DFT results

[r2SCAN+U shifted to the HSE06 gap] Rb3Na2UF9 (space group P-3m1): absorption threshold for vertical transitions at α = 1 μm⁻¹ = 5.92 eV, calculated absorption onset relative to the band gap = 2.28 eV, absorption threshold for vertical transitions at α = 10 μm⁻¹ = 6.52 eV, direct optical absorption coefficient α at λ = 589 nm = 0.00 per μm, ideal solar cell efficiency η (thickness L = 0.5 μm, direct absorption) = 0.0 %
[r2SCAN] Co2 Ga2 Sr1 (space group Fddd, #70) (remark: With all its spins parallel, the crystal lies 43 meV per spin above this order in r2SCAN, which is far less than in the model. So its spins don't follow the model, and none of these values can be relied on): mean combined spin moment of each Co atom and the polarization it induces = 0.79 μ_B
[r2SCAN+U+rVV10] Ti3SeCl7 (space group P3): formation energy per atom = -1.79 eV per atom
[r2SCAN+U+rVV10] Br6 Cs2 Mo1 Rb1 (space group Fm-3m, #225): mean atomic volume = 38.2 Å^3/atom